Computed values

Calculations on the reaction Ir(CH2CHCH2)3* → Ir(CH2CHCH2)2* + CH2CHCH2* on Ir(111) precovered with 5.0 O per nm² (1.61 nm² cell) with RPBE//rev-vdW-DF2 (remark: DFT didn't follow the whole path; the clean surface's value is doubtful; it binds differently on the clean surface) yield a ΔΔE_TS (covered − clean, each vs. gas phase) of -0.48 eV.

Calculations on the reaction iPr-amd* → CH3CH(CH3)NC(CH2)NCH(CH3)CH3* + H* on Al/Cu-terminated η2-CuAl(001) (axes b < c < a) (iPr-amd: N,N'-diisopropylacetamidinate) with harmonic transition-state theory on optB88-vdW//rev-vdW-DF2 (remark: the same calculation in rev-vdW-DF2 missed its lab check on barriers) yield a log10 of the rate constant of the forward reaction in s⁻¹ at 200 °C of 0.0, a log10 of the rate constant of the forward reaction in s⁻¹ at 300 °C of 2.2, a log10 of the rate constant of the forward reaction in s⁻¹ at 400 °C of 3.8 and a lg(k_rev/s⁻¹) at 300 °C, site-normalised, unit coverages of 4.7.

Calculations on the reaction N-H* + Ni(acac)2 → N-Ni(acac)* + Hacac (first ligand exchange) on β-Si3N4(0001) with 6.0 NH2 and 6.0 NH per nm² (1.50 nm² cell) with transition-state theory on rev-vdW-DF2//r²SCAN+rVV10 (remark: r2SCAN+rVV10 missed its lab check on barriers; a spin crossing wasn't calculated; the products lie above the transition state) yield a log10 of the rate constant in s⁻¹ from the adsorbed state at 100 °C of -9.5, a log10 of the rate constant in s⁻¹ from the adsorbed state at 200 °C of -4.8, a log10 of the rate constant in s⁻¹ from the adsorbed state at 300 °C of -1.7 and a log10 of the rate constant in s⁻¹ from the adsorbed state at 400 °C of 0.5.

Calculations on an O atom (bonded to 2 In and 2 Zn; 3.26 Å from the defect) at an O vacancy with one H 2.4 Å away (charge -1; as H on metal; the missing O was bonded to 1 In and 3 Zn; the metals nearest to the vacant site are In at 1.7 Å, Zn at 1.8 Å, Zn at 2.0 Å, Zn at 2.3 Å and In at 3.3 Å) in amorphous ternary oxide containing indium and zinc in a mole ratio of 1 to 3 with LAK on r²SCAN geometries (remark: such values missed their lab check; a learned potential made the glass; it may ionize in a larger cell; metals trap two of the electrons, and in HSE06 such forms are almost never as stable as charge +1) yield a ¹⁷O quadrupole coupling constant (C_Q) of -2.00 MHz.

Calculations on an O vacancy with added H and F near the interface of monoclinic HfO2(001) on amorphous SiO2 (0.2 Å into the monoclinic HfO2 from interface 1) with r²SCAN (remark: one site in one model; the defect moves or rebonds away from this site; includes a wider rearrangement of the stack; not checked against measurements) yield a passivation reaction energy (negative if exothermic) exchanging atoms with H2 molecules and F2 molecules (Fermi level at mid-gap of monoclinic HfO2) of -3.81 eV and a passivation reaction energy (negative if exothermic) from HF (Fermi level at mid-gap of monoclinic HfO2) of -0.99 eV.

With r²SCAN, we obtain for a Ga atom (bonded to 4 O; 3.09 Å from the defect) at an O vacancy (charge +2; the missing O was bonded to 2 Ga and 1 Zn; nearest metals Ga at 2.1 Å, Zn at 2.1 Å, Ga at 2.5 Å, Zn at 2.8 Å and Ga at 3.1 Å) in amorphous ternary oxide containing gallium and zinc in a mole ratio of 2 to 1 (remark: not checked against measurements; a learned potential made the glass; includes a lasting rearrangement of the glass; without the cell's charged background, about 0.2 eV higher per unit of positive charge; with the core hole its sign may differ) an initial-state chemical shift of the Ga 1s binding energy from its mean in the defect-free film of 0.14 eV and a defect-induced initial-state shift in the Ga 1s binding energy of the same atom of 0.34 eV.

With r²SCAN, we obtain for an H atom (neighbours Ga at 1.69 Å (which has 3 O), Zn at 1.85 Å (3 O), Zn at 1.92 Å (3 O); nearest O at 2.55 and 2.73 Å) at an O vacancy with one H 3.4 Å away (charge 0; as H on metal; the missing O was bonded to 1 Ga and 3 Zn; the metals nearest to the vacant site are Zn at 1.8 Å, Ga at 1.8 Å, Zn at 2.9 Å, Zn at 3.4 Å and Zn at 3.4 Å) in amorphous oxide with a metal composition of In:Ga:Zn = 1:1:2 (remark: not checked against measurements; a learned potential made the glass; this form is never the stable one in HSE06) an isotropic hyperfine constant A_iso of ¹H of 3.8 MHz, a principal hyperfine parameter Aii of ¹H (smallest in magnitude) of 2.5 MHz, a ¹H A-tensor principal value (middle by absolute value) of 2.9 MHz and a ¹H hyperfine coupling tensor principal component (largest in magnitude) of 6.0 MHz.

With r²SCAN on r²SCAN+rVV10 geometries, we obtain for an N atom (bonded to C and Ta) of intact adsorbed Ta(NtBu)(NEt2)3 on pristine α-Al2O3(0001) (coverage 0.73 per nm²) (remark: partly dissociated, with a bond stretched by over 18%) a Bader atomic charge q(N) in the electronic ground state of -1.21 e, a final-state partial charge on N from Bader analysis, including the charge of the core hole of -1.10 e and a ΔN_Bader of the adsorbate (core-hole state minus ground state, overestimates charge transfer) of 0.17.

Calculations on the aqueous cleavage of the Sn-O bond of Sn(CH3)2(OH)-OSn(OH)2CH3 (a cluster model of a tin-oxo resist) by HF2⁻ (3 further explicit waters, etchant at 1 mol/L, a path on which the metal first binds the new group) with ωB97M-V/SMD//B3LYP-D4 (remark: this method missed its lab check; the metal has fewer neighbors than in many solids, so may react far more easily than its film; the metal may hold too few waters; ωB97M-V's barriers on metals are below measured ones; forms with a further bridge, which can be much lower, were left out) yield a ΔG‡ component at 25 °C from the electronic energy in vacuum of 35.1 kJ/mol, a continuum solvation component of the Gibbs free energy barrier at 25 °C of 13.1 kJ/mol, a vibrational zero-point term in the activation Gibbs energy at T = 25 °C of -10.1 kJ/mol, a thermal contribution to the activation enthalpy (excluding zero-point energy) at 25 °C of -4.4 kJ/mol and a −TΔS‡ at 25 °C of 9.6 kJ/mol.

With HSE, we obtain for Os on In's site in bixbyite In2O3 (space group Ia-3) (charge +1, spin 1, on the In site with 6 O at a mean 2.18 Å, about Ci symmetry, nucleus: In with 6 O at 2.12 to 2.29 Å, 3.36 Å from the atom with the most spin, mean of 2 alike) (remark: the isotropic part lacks core polarization) a ¹¹⁵In hyperfine A-tensor eigenvalue with the smallest absolute value of 105 MHz, an indium-115 hyperfine tensor eigenvalue with the second-largest absolute value of 105 MHz and a largest-magnitude principal value of the ¹¹⁵In hyperfine tensor of 115 MHz.

With r²SCAN on HSE06 geometries, we obtain for the lithium–hafnium complex (Li_{Ga}–Hf_{Ga}) in monoclinic Ga2O3 (charge +1, spin 1, on the Ga site with 4 O at a mean 1.84 Å and the Ga site with 6 O at a mean 2.00 Å, about C1 symmetry, nucleus: O with 1 Li at 1.94 Å and 2 Ga at 2.01 to 2.02 Å, with the most spin) (remark: in a test radical the isotropic part was over 25% off the all-electron value) a ¹⁷O isotropic hyperfine coupling constant of -49.8 MHz and a uniaxial hyperfine constant b of the oxygen-17 nucleus (A∥ = a + 2b) of -62.8 MHz.

Calculations on the reaction Al(CH3)2Cl* → Al(CH3)2* + Cl* on Al/Sc-terminated Al3Sc(111) precovered with 3.0 (Cp) per nm² (2.03 nm² cell) with harmonic transition-state theory on RPBE//rev-vdW-DF2 (remark: the saddle has no imaginary mode on a rigid slab; the surface itself rearranges; may include a further rebuilding of the surface; may be too fast, as any rise to the separated fragments isn't counted) yield a log10 of the reactive sticking coefficient at 300 °C, neglecting site blocking by the layer of -13.7.

With r²SCAN with semicore states, we obtain for an O atom (bonded to 2 In and 1 Ga at 1.83 to 2.10 Å) in amorphous ternary oxide containing indium and gallium in a mole ratio of 3 to 1 (defect-free, quenched sample 7) (remark: such values missed their lab check; a learned potential made the glass) a ¹⁷O quadrupole coupling constant (C_Q) of 5.04 MHz.

Calculations on P trapped at a vacancy of N in TiN (space group Fm-3m) (P next to 6 Ti, including the vacancy's formation, P taken from PH3 with release of H2, removed N referred to the pure element) with r²SCAN+rVV10 on rescaled r²SCAN geometries (remark: not checked against measurements) yield a dissolution energy neglecting zero-point vibrations of 4.50 eV and a dissolution energy with r2SCAN zero-point correction of 4.35 eV.

Calculations on aqueous-phase scission of the gallium–antimony bond in GaCl2(H2O)-SbH2 (a molecular model for GaSb) by H3PO4 (3 further explicit waters, etchant at 1 mol/L, a path on which the metal first binds the new group) with PBE0-D3(BJ)/SMD//B3LYP-D4 (remark: this method missed its lab check; the change with temperature is unreliable; the metal has fewer neighbors than in many solids, so may react far more easily than its film; the metal may hold too few waters; ωB97M-V's barriers on metals are below measured ones) yield a log10(k_Eyring/s⁻¹) per bond at 80 °C with 1 mol/L etchant of 0.5 and a log10(k_Eyring/s⁻¹) per bond at 160 °C with 1 mol/L etchant of 2.5.

With HSE, we obtain for the nitrogen–lanthanum complex (N_{O}–La_{Hf}) in ordered Hf0.5Zr0.5O2 (space group Pc, monoclinic) (polar orthorhombic phase, Hf and Zr in alternate (001) planes, charge +1, spin 1/2, on the O site with 2 Hf and 2 Zr at a mean 2.19 Å, about C1 symmetry, nucleus: Hf with 6 O at 1.97 to 2.27 Å and 1 N at 2.15 Å, 2.15 Å from the atom with the most spin) (remark: this charge is never the stable one) a net unpaired spin inside the atomic Voronoi polyhedron of -0.006 electrons, a p-projected spin magnetization within the atom's PAW sphere of -0.001 electrons and an integrated d spin density inside the atomic PAW sphere of -0.007 electrons.

Calculations on O at an interstitial site near the interface between HfO2/SiO2 and strained Si0.75Ge0.25(001) (in-plane lattice parameter of Si) (0.0 Å into the Si0.75Ge0.25 from interface 1, the upper (001) face of Si0.75Ge0.25 against SiO2, bonded to 2 Si at charge 0, bonded to 2 Si at charge -2) with HISS (remark: one site in one model; its rebonding leaves an atom further out short of a bond; the defect moves or rebonds away from this site; not converged with the cell's size; the same calculation in HSE06 missed its lab check) yield an effective electron correlation energy, U_eff, of the defect in charge state -1 of -2.12 eV.

With r²SCAN+rVV10, we obtain for a gain peak (mostly the antisymmetric C-H stretch of CH3 bonded to C; the lower in wavenumber of 2 such) in the infrared difference spectrum (after less before, reacting groups only, field normal to the surface, 20 cm-1 line width) of the step ZnEt2 → ZnEt* + Et* on clean Ru(0001) (1.0 nm² cell) (remark: not checked against measurements; the product may have lower forms) an IR intensity gain per cell, expressed as a single line of equal peak height of 20 km/mol.

With r²SCAN, we obtain for a P vacancy near the interface of HfO2 on In-terminated InP(001) (2.0 Å into the InP from interface 2, the lower cation-terminated (001) face of InP against HfO2, at a site bonded to 4 In) (remark: one site in one model; one charge is only metastable; the defect moves or rebonds away from this site; not converged with the cell's size; the same calculation in HSE06 missed its lab check) a -2/-3 trap level above the InP valence band edge of 1.34 eV.

Calculations on V_O–H complex near the a-Al2O3/a-SiO2 interface (0.5 Å into the amorphous Al2O3 from interface 2) with HSE (remark: one site in one model; the passivant doesn't stay bonded at the defect) yield a net spin moment, q = +2 of 1 Bohr magnetons, a length of the shortest bond formed by the H atom, with O, charge state +2 of 0.966 Å, a net atomic charge on the H atom from IAO population analysis, charge state +2 of 0.42 e and a largest Hirshfeld-projected spin on any one atom, an Al atom, charge state +2 of 0.56 Bohr magnetons.

Calculations on a Ga atom (bonded to 4 O; 3.76 Å from the defect) at interstitial H (charge -1; as a hydroxyl; nearest metals Zn at 2.5 Å, Zn at 2.5 Å, Ga at 2.6 Å, Ga at 2.6 Å and Ga at 2.9 Å) in amorphous oxide with a metal composition of In:Ga:Zn = 1:2:1 with LAK on r²SCAN geometries (remark: such values missed their lab check; a learned potential made the glass; metals trap two of the electrons, and in HSE06 such forms are almost never as stable as charge +1; includes a lasting rearrangement of the glass) yield a C_Q(⁷¹Ga) of 14.1 MHz.

Calculations on a surface Hf atom (bonded to 6 O, and to Cl of the adsorbate; 1.4 Å below the adsorbate-free surface's top heavy atom) beside intact adsorbed NbCl5 on a-HfO2 (6.7 OH/nm²) (coverage 0.84 per nm²) with HSE06 ΔSCF on r²SCAN+rVV10 geometries (remark: its lab check passed, but had no case like this; one small patch, and a learned potential made the glass; its calibration, in a metal, may not carry over; a bond of the surface opens; less sure for a transition metal in a compound) yield a BE(Hf 4f7/2) relative to E_vac of the surface prior to adsorption (single-line experimental calibration) of 21.32 eV.

Calculations on an O atom (bonded to 1 In and 2 Ga; 3.22 Å from the defect) at interstitial H (charge +1; as a hydroxyl; nearest metals Ga at 2.4 Å, Zn at 2.5 Å, In at 2.6 Å, In at 2.8 Å and Zn at 3.4 Å) in amorphous In-Ga-Zn oxide (In:Ga:Zn = 1:4:1) with HSE06 on r²SCAN geometries (remark: such values missed their lab check; a learned potential made the glass) yield a ¹⁷O quadrupole coupling constant (C_Q) of 6.72 MHz.

Calculations on loss of a C atom from CHCCHCH(O)CCHC* to the Rh(100) surface, leaving CHCCH(O)CHCCH* + C* with harmonic transition-state theory on r²SCAN+rVV10//rev-vdW-DF2 (remark: the same calculation in rev-vdW-DF2 missed its lab check on barriers) yield a log10 of the rate constant of the forward reaction in s⁻¹ at 200 °C of 4.5, a log10 of the rate constant of the forward reaction in s⁻¹ at 300 °C of 6.0, a log10 of the rate constant of the forward reaction in s⁻¹ at 400 °C of 7.1 and a lg(k_rev/s⁻¹) at 300 °C, site-normalised, unit coverages of -4.4.

With rev-vdW-DF2//r²SCAN+rVV10, we obtain for the reaction O-Ni(dmap)* + H2O → O-Ni(OH)* + Hdmap (co-reactant's ligand exchange; following O-H* + Ni(dmap)2 → O-Ni(dmap)* + Hdmap; the grafted Ni is bonded to one O of the surface; dmap = 1-dimethylamino-2-propoxo) on α-cristobalite SiO2(101) with 4.9 single silanols per nm² (1.63 nm² cell) (remark: not checked against measurements; its electronic state is in doubt; the reference surface isn't in its lowest form; the reference surface relaxed to a lower form) an adsorption energy before reaction (negative if bound) of -0.58 eV, an energy of the separated products relative to the separated reactants of 1.19 eV and a ΔE_rxn from the separated reactants to the adsorbed products, prior to desorption of -0.07 eV.

With PBEsol on r²SCAN geometries, we obtain for migration of the Be_{N}–V_{N} pair in TiAlN2 (space group I41/amd, tetragonal) (an ordered alloy) (remark: not checked against measurements) a vacancy–solute binding energy, positive for attraction of 0.49 eV.

With r²SCAN, we obtain for an In atom (bonded to 6 O; 3.56 Å from the defect) at an O vacancy holding two H (charge +2; as one H on metal and a hydroxyl; the missing O was bonded to 2 In and 1 Ga; nearest metals Ga at 1.8 Å, In at 2.0 Å, In at 2.3 Å, In at 3.2 Å and In at 3.5 Å) in amorphous oxide with a metal composition of In:Ga:Zn = 10:1:1 (remark: not checked against measurements; a learned potential made the glass; without the cell's charged background, about 0.2 eV higher per unit of positive charge; with the core hole its sign may differ) an initial-state chemical shift of the In 1s binding energy from its mean in the defect-free film of -0.42 eV and a defect-induced initial-state shift in the In 1s binding energy of the same atom of 0.04 eV.

With HSE06-D3(BJ), we obtain for the band of the bend of NH bonded to three Al (4 modes per cell) at the reacting site before the step N-H* + HfCl4 → N-HfCl3* + HCl on AlN(10-10), with one NH2 on each top Al and one H on each top N (0.9 nm² cell) (remark: not checked against measurements; this method's intensities are noisy here, and weak ones by twofold or more) an IR intensity per cell with the field normal to the surface of 2.9 km/mol.

With r²SCAN on HSE06 geometries, we obtain for the vacancy–zinc complex (V_{As}–Zn_{Ga}) in GaAs (charge -1, spin 1/2, about Cs symmetry, nucleus: As with 4 Ga at 2.44 to 2.49 Å, 2.49 Å from the atom with the most spin, mean of 2 alike) (remark: this charge is never the stable one) a ⁷⁵As nuclear quadrupole coupling constant of 26.0 MHz and a net unpaired spin inside the atomic Voronoi polyhedron of 0.059 electrons.

With r²SCAN, we obtain for a Ge dangling bond back-bonded to three Ge atoms near the GeO2/Ge(001) interface (1.5 Å into the Ge from interface 2, total charge 0, reaction: Ge• + HCl → Ge-Cl + H) (remark: one path at one site in one model; the released atom ends up bonded, not free; an end point may not be fully relaxed; the path dips below its start; the reactants have a lower arrangement; not checked against measurements) an EFS − EIS of 0.01 eV.

Calculations on hydroxylated monoclinic ZrO2(001) (7.5 bridging OH per nm²) with adsorbed O3 (coverage 0.93 per nm², intact) with r²SCAN+rVV10 yield a slab deformation energy of 0.09 eV, an adsorbate contribution to the deformation energy of 0.03 eV, an interaction energy of the strained adsorbate and surface in the distortion/interaction analysis of -0.76 eV, a non-local dispersion part of the adsorption energy of -0.19 eV, a ΔZPE of adsorption of 0.04 eV and a maximum harmonic frequency of the adsorbate of 1224 cm^-1.

Calculations on a Zn atom (bonded to 4 O; 2.69 Å from the defect) at interstitial H (charge +1; as a hydroxyl; nearest metals Zn at 2.3 Å, Zn at 2.4 Å, Zn at 2.5 Å, In at 2.6 Å and Zn at 2.7 Å) in amorphous In-Zn oxide (In:Zn = 1:2) with r²SCAN (remark: not checked against measurements; a learned potential made the glass; includes a lasting rearrangement of the glass; without the cell's charged background, about 0.2 eV higher per unit of positive charge; with the core hole its sign may differ) yield an initial-state chemical shift of the Zn 1s binding energy from its mean in the defect-free film of 0.02 eV and a defect-induced initial-state shift in the Zn 1s binding energy of the same atom of -0.05 eV.